According to r2SCAN+D3(BJ), the neutral Hf vacancy (VHf) (next to 4 Se and 2 Te) in a sheet of HfSeTe (27-atom supercell) (remark: doubtful) has a VBM depth below vacuum of 5.46 eV.

At the HISS level, Nb3WCr8 (space group P3m1) shows a near-Fermi-level density of states (DOS, window half-width ≈ 0.4 eV) of 0.603 states/eV per atom.

At the DFT (PBEsol) level, a (001) surface slab of ZrPdIn2 (about 10 Å thick, orientation given in the ordered crystal's axes, with aluminum in place of the outermost indium) shows a near-Fermi-level density of states (DOS, window half-width ≈ 0.2 eV) of 0.706 states/eV per atom.

According to LAK, Cs2KHSe2O8 (space group C2/m, no. 12) has a theoretical band gap of 4.80 eV.

At the r2SCAN+rVV10 level, rock-salt ZnO (space group Fm-3m) shows a theoretical width of the largest electronic gap close to E_F of 1.576 eV and a theoretical HOMO-LUMO gap of 1.576 eV. In the lab, ZnO (hexagonal, P63mc) shows a band gap of 3.35 eV.

At the N12 level, the (110) surface of MnRuCoSn (space group F-43m) (8.6 Å film) shows a near-Fermi-level density of states (DOS, window half-width ≈ 0.2 eV) of 1.012 states/eV per atom, a spin polarisation in the vicinity of the Fermi level of 31.17 % and a largest on-site spin moment of 3.198 μ_B.

At the r2SCAN meta-GGA level, Pb4Si4Ge3C5 (space group Imm2) shows a near-Fermi-level density of states (DOS, window half-width ≈ 0.4 eV) of 0.220 states/eV per atom.

At the DFT (PBEsol) level, orthorhombic GdAlO3 shows a magnetization M of 1.40 μB per atom.

At the HSE06 hybrid DFT level, substitutional Co on the In site (CoIn) in InP (1 in every 16 substituted) shows a theoretical HOMO-LUMO gap of 0.000 eV and a largest on-site spin moment of 2.290 μ_B.

According to HSE06 hybrid DFT, the neutral C vacancy (VC) in ZrTiCSe (space group P63mc, no. 186) (32-atom supercell) has a near-Fermi-level density of states (DOS, window half-width ≈ 0.4 eV) of 0.348 states/eV per atom.

At the SCAN+rVV10 level, substitutional Sn on the Zn site (SnZn) (4-fold site) in Zn2Mo3O8 (space group P63mc, no. 186) (1 in every 4 substituted) (remark: doubtful: it includes the strain energy of another functional's geometry) shows an energy of substitution of 2.65 eV.

At the rVV10 level, a two-dimensional (2D) nanosheet of VSnSe4 (space group C2/m, no. 12) (1L nanosheet) shows a magnetization M of 0.18 μB per atom.

According to DFT-LDA, substitutional Ag on the Ni site (AgNi) in L10 NiCu (space group P4/mmm, no. 123) (1 in every 16 substituted) has a near-Fermi-level density of states (DOS, window half-width ≈ 0.4 eV) of 1.486 states/eV per atom.

According to r2SCAN+rVV10, the (0001) surface of Sc4Co2Cu (space group R-3m) (7.0 Å film) has a vacuum work function of 2.91 eV.

At the SevenNet-l3i5 (machine-learned potential) level, the (001) surface of scheelite-type CaMoO4 (space group I41/a) (11.3 Å film) shows a surface energy σ of 0.38 J/m2.

According to BLYP, Sc6Sb5Se (space group C2/m, no. 12) has a near-Fermi-level density of states (DOS, window half-width ≈ 0.4 eV) of 0.313 states/eV per atom.

At the DFT-LDA level, the BaMgY2O5 (100) surface (space group Immm, no. 71) (t_film = 7.5 Å) shows a VBM depth below vacuum of 4.42 eV.

At the DFT (PBEsol) level, the AuAg (001) surface (space group Pmma, no. 51) (t_film = 20.0 Å) shows a vacuum work function of 5.06 eV.

At the HSE06 hybrid DFT level, substitutional Rh on the Ir site (RhIr) (13-fold site) in Ir3Si (space group I4/mcm, no. 140) (16.7% Rh doping) shows a near-Fermi-level density of states (DOS, window half-width ≈ 0.4 eV) of 0.416 states/eV per atom.

At the r2SCAN meta-GGA level, the CdZn2STe2 (11-20) surface (space group P3m1, no. 156) (t_film = 8.5 Å) shows a VBM depth below vacuum of 5.69 eV.

At the HISS level, the Hf5VRu4 (110) surface (space group P4/mmm, no. 123) (t_film = 6.8 Å) shows a near-Fermi-level density of states (DOS, window half-width ≈ 0.2 eV) of 0.382 states/eV per atom, a spin polarisation in the vicinity of the Fermi level of -34.80 % and a largest on-site spin moment of 2.849 μ_B.

According to DFT-LDA, Nb3Al2 (space group P4/mbm, no. 127) (remark: doubtful: it includes the strain energy of another functional's geometry) has a heat of formation of -0.24 eV per atom.

According to LAK, W2Mo4AlGa (space group Pmmm, no. 47) (remark: doubtful: it includes the strain energy of another functional's geometry) has an energy of mixing ΔE_mix (reference states: WMo2Al and WMo2Ga, both in space group P42/mmc) of -0.944 meV atom⁻¹.

According to DFT-LDA, BaSrIrBiO6 (space group P1, no. 1) has a magnetization M of 0.13 μB per atom.